DFT results

Calculations on ZnGeO3 in C2/c (+3.6% uniaxial strain along [001]) with DFT-PBE yield a mean electron effective mass of 0.30 electron masses.
Calculations on Mg4ZnS2Te3 in R3m with DFT-PBE (remark: doubtful) yield a mean electron effective mass of 0.18 electron masses.
Calculations on As2Ga7P4Sb in Cm, monoclinic with DFT-PBEsol (remark: doubtful) yield a mean electron effective mass of 0.07 electron masses.
Calculations on InN5Sc4 in R-3m, rhombohedral with DFT-PBEsol yield a mean electron effective mass of 0.36 electron masses.
With DFT-PBEsol, we obtain for BaCaO6Zr2 in Pmm2, orthorhombic a mean electron effective mass of 0.71 electron masses.
Calculations on Cl6PbSnZn in P312, trigonal (cell parameters taken from CdSnPbCl6) with DFT-PBE yield a mean electron effective mass of 0.34 electron masses.
With DFT-r2SCAN, we obtain for GeHfO8Si2 in P3m1, trigonal (under 3 GPa) a mean electron effective mass of 0.62 electron masses.
Calculations on common salt with DFT-r2SCAN yield a mean electron effective mass of 0.41 electron masses.
With DFT-PBE, we obtain for HfO9Pb3Ti2 in P4/mmm, tetragonal a mean electron effective mass of 0.75 electron masses.
Calculations on CsLuO8S2 in C2/m, monoclinic (+1.5% (100) biaxial strain) with DFT-PBE yield a mean electron effective mass of 0.54 electron masses.
Calculations on HgS4Zn3 in P3m1, trigonal ((0001) in-plane biaxial strain of +1.5%, no out-of-plane cell relaxation) with DFT-r2SCAN yield a mean electron effective mass of 0.14 electron masses.
With PBEsol+D3(BJ), we obtain for CsH4KO5S in Cm, monoclinic a mean electron effective mass of 0.99 electron masses.
Calculations on CdS3Se3Zn5 in P3m1, trigonal with DFT-PBE yield a mean electron effective mass of 0.12 electron masses.
With DFT-PBEsol, we obtain for GeI6K2Sn in Pm, monoclinic (remark: doubtful) a mean electron effective mass of 0.26 electron masses.
With DFT-PBEsol, we obtain for calcium dichloride in P42/mnm, tetragonal (under 6 GPa) a mean electron effective mass of 0.81 electron masses.
Calculations on ZrSnGeSi3N8 in R3m (+2.4% uniaxial strain along [0001]) with DFT-r2SCAN yield a mean electron effective mass of 0.19 electron masses.
Calculations on In3N4Sc in Pc, monoclinic with DFT-r2SCAN yield a mean electron effective mass of 0.18 electron masses.
Calculations on titanium orthosilicate in P2, monoclinic with DFT-PBEsol yield a mean electron effective mass of 1.72 electron masses.
Calculations on Al6SSe5 in Cm, monoclinic with PBE+D3(BJ) (remark: doubtful) yield a mean electron effective mass of 0.43 electron masses.
With revPBE, we obtain for LaYAl2O6 in R32 (-1.2% uniaxial strain along [0001]) a mean electron effective mass of 1.36 electron masses.
Calculations on N8Si6Sr in Imm2, orthorhombic (-3% strain applied along the [001] axis) with DFT-r2SCAN yield a mean electron effective mass of 1.68 electron masses.
Calculations on S5SeZn6 in P3m1, trigonal (+1.5% (0001) biaxial strain) with DFT-PBE yield a mean electron effective mass of 0.16 electron masses.
With DFT-PBEsol, we obtain for NdOCl in Cmme (on the lattice of NdOBr) (remark: doubtful: the gap is so narrow that the bands may be inverted) a mean electron effective mass of 6.07 electron masses.
Calculations on InGaAlAs3 in Cm with PBEsol+D3 yield a mean electron effective mass of 0.05 electron masses.